[r2SCAN+rVV10] AlSb (space group F-43m), Gd on Al's site: unpaired electron count excluding 4f shells at charge +1 = 1, unpaired electron count excluding 4f shells at charge 0 = 0.0, unpaired electron count excluding 4f shells at charge -1 = 1
[r2SCAN meta-GGA] HfZrO4 (space group No. 65), Gd_{Zr} defect: unpaired electron count excluding 4f shells at charge +1 = 0.0